Simulation summary

LDA+SOC run on ScMnGe in P4/nmm, chromium atom occupying a manganese lattice site (Cr_{Mn}), 1/8 substitution finished: DOS within ~0.4 eV of EF = 0.914 states/eV per atom, total spin magnetic moment of the cell = 13.19 μB, largest on-site spin moment = 1.999 μB, max. abs. orbital moment on a single atom = 0.019 μB
optB88-vdW run on Sr2Cu3O5 in Cmmm, indium atom occupying a strontium lattice site (In_{Sr}), 1/8 substitution finished: DOS within ~0.4 eV of EF = 0.264 states/eV per atom
r²SCAN run on Hf2V3Pt in R-3m, neutral platinum-on-vanadium antisite (Pt_{V}), simulation box of 24 atoms finished: DOS within ~0.4 eV of EF = 0.848 states/eV per atom
rev-vdW-DF2 run on lanthanum aluminum germanide in P-6m2, neutral aluminum monovacancy (V_{Al}), simulation box of 24 atoms finished: DOS within ~0.4 eV of EF = 0.411 states/eV per atom
HSE run on CaCu2O3 in Pmmn, nickel atom occupying a calcium lattice site (Ni_{Ca}), 1/8 substitution (remark: doubtful: the cells may be in different spin or electronic states, so their differences needn't come from the stated change) finished: DOS within ~0.4 eV of EF = 0.000 states/eV per atom
HSE run on CaPd2Sb in Pnma finished: DOS within ~0.4 eV of EF = 0.234 states/eV per atom
optPBE-vdW run on Heusler NbCo2Al in Fm-3m, germanium atom occupying an aluminum lattice site (Ge_{Al}), 1/8 substitution finished: DOS within ~0.4 eV of EF = 0.534 states/eV per atom, total spin magnetic moment of the cell = 16.91 μB, largest on-site spin moment = 1.053 μB
HSE12 run on BaIr2RhGa4 in R-3m finished: DOS within ~0.4 eV of EF = 0.288 states/eV per atom